DFT results

| formula | symmetry | method | remark | magnetization M [μB/atom] |
|---|---|---|---|---|
| orthorhombic ZnPt3O7 | #62 | r²SCAN | - | 0.00 |
| cubic Ra8Hg4Sn3Bi | #221 | GGA-PBEsol | - | 0.00 |
| As2Se3 | C2/m | HSE06+D3 | - | 0.00 |
| tetragonal Ba3PdSc2O7 | #123 | r²SCAN | - | 0.00 |
| Sc7B8O3 | P-6m2 | r²SCAN | - | 0.00 |
| CuBe2GaSe4 | I-42m | r²SCAN | - | 0.00 |
| orthorhombic TmTa5B12 | #47 | r²SCAN | 4f moments left out | 0.00 |
| BaSrZr2SeS5 | Pmc21 | r2SCANh | - | 0.00 |
| trigonal Er2Hg3Ga | #156 | r²SCAN | 4f moments left out | 0.00 |
| tetragonal AlRe2O6 | #136 | r²SCAN | - | 0.00 |
| cubic LiAg2Ge | #225 | GGA-PBEsol | - | 0.00 |
| hexagonal BiTaSe2 | #187 | r2SCAN+rVV10 | - | 0.00 |
| tetragonal CuBe6AlSe8 | #111 | HSE | - | 0.00 |
| triclinic FeSb2O(O3)F11 | #1 | r2SCAN+U+rVV10 | - | 0.00 |
| PbPtS | P213 | r2SCAN+rVV10 | - | 0.00 |
| Tm5As2S4 | P2/m | r²SCAN | 4f moments left out | 0.00 |
| Li2MgGeTe4 | I-4 | r²SCAN | - | 0.00 |
| orthorhombic In2Ga2GeSiAs4 | #44 | r2SCAN+rVV10 | - | 0.00 |
| NiO2 | Pa-3 | r2SCAN+U | - | 0.00 |
| AgPt3O6 | Cmmm | r²SCAN | the magnetic order is undecided | 0.06 |
| BaMo4N5 | P4/mmm | r²SCAN | - | 0.00 |
| triclinic Cu2AgSnP7 | #2 | HSE | - | 0.00 |
| cubic Mg3Pt3Ge4 | #229 | r²SCAN | - | 0.00 |
| cubic Ca3InO4 | #225 | r²SCAN | - | 0.00 |
| tetragonal PdPbBi | #107 | r²SCAN | - | 0.00 |
| tetragonal YTh3Si8 | #115 | GGA-PBEsol | - | 0.00 |
| orthorhombic ZnSc6S4 | #63 | r²SCAN | - | 0.00 |
| rhombohedral AgSc2AsTe2 | #166 | r2SCAN+rVV10 | - | 0.00 |
| trigonal Te7S | #154 | r2SCAN+rVV10 | - | 0.00 |
| orthorhombic HoCuO3 | #62 | r2SCAN+U | 4f moments left out | 0.00 |
| tetragonal YF2 | #139 | r²SCAN | the magnetic order is undecided | 0.26 |
| monoclinic RaGeAs2 | #14 | HSE06+D3 | - | 0.00 |